{"compound": "rhombohedral NiTiO3", "space_group": "#161", "method": "r2SCAN+U", "largest altermagnetic splitting [eV]": 0.23, "mean altermagnetic splitting [eV]": 0.033, "lead of the best altermagnetic order over the best other [meV per magnetic atom]": 2.5}
{"compound": "orthorhombic SrTeF6", "space_group": "#33", "method": "r2SCAN", "formation energy [eV per atom]": -2.99}
{"compound": "tetragonal BeCdSn2As4", "space_group": "#121", "method": "G₀W₀@HSE06 with spin-orbit coupling", "inversion energy by G0W0 (negative if inverted) [eV]": 0.80, "margin of the class by G0W0 [eV]": 0.80}
{"compound": "trigonal Fe2AlSe4", "space_group": "#164", "method": "r2SCAN", "net magnetic moment [μB per atom]": 0.00}
{"compound": "orthorhombic VTeF", "space_group": "#36", "method": "r2SCAN+rVV10", "largest atomic moment [μB]": 2.23, "magnetisation [T]": 0.00, "lead of parallel spins over the best other order [meV per magnetic atom]": -43}
{"compound": "rutile-type ZrO2", "system": "type: fluorite", "method": "the RPA on a second structure type (on r2SCAN's orbitals)", "relative energy of the fluorite form by the RPA [meV per atom]": -25, "absolute RPA energy difference from the fluorite form [meV per atom]": 25}
{"compound": "monoclinic NiTi7N8", "space_group": "#11", "method": "r2SCAN", "calculated band gap [eV]": 0.00}
{"compound": "triclinic Sr7Ga4TiTa4O24", "space_group": "#1", "method": "r2SCAN", "density [g/cm³]": 6.90, "cohesive energy [eV/atom]": 6.19}
{"compound": "rhombohedral Ni2Pd3", "space_group": "#166", "method": "r2SCAN", "density [g/cm³]": 10.70, "energy above competing phases [meV/atom]": 23, "cohesive energy [eV/atom]": 4.32, "states at Fermi level [per eV per atom]": 0.46}
{"compound": "tetragonal Li2CuFeO4", "space_group": "#119", "system": "double counting: fixed, bands: pbesol, kelvin: 600", "method": "PBEsol+DMFT at 600 K with a fixed double counting, paramagnetic", "paramagnet's gap by DMFT [eV]": 0.0, "paramagnet's largest lasting local moment along one axis by DMFT [μB]": 3.78, "largest instantaneous local moment along one axis by DMFT [μB]": 3.90}
{"compound": "CaLaMnC2", "space_group": "Pnma", "system": "(010) surface", "method": "r2SCAN", "surface energy [J/m²]": 1.00}
{"compound": "tetragonal CuMgO2", "space_group": "#141", "method": "r2SCAN+U", "density [g/cm³]": 5.15, "energy above competing phases [meV/atom]": 31}
{"compound": "tetragonal InTe", "space_group": "I4/mcm", "method": "r2SCAN+rVV10", "net magnetic moment [μB per atom]": 0.00}
{"compound": "monoclinic Mn3CoNi2 (13-1) surface", "space_group": "#12", "method": "r2SCAN", "work function [eV]": 4.47}
{"compound": "monoclinic Zn3Fe2SiS8", "space_group": "#7", "method": "r2SCAN", "shear modulus [GPa]": 25, "Young's modulus [GPa]": 62}
{"compound": "orthorhombic Ti6AlC4", "space_group": "#63", "method": "r2SCAN", "volume [Å³ per atom]": 12.1}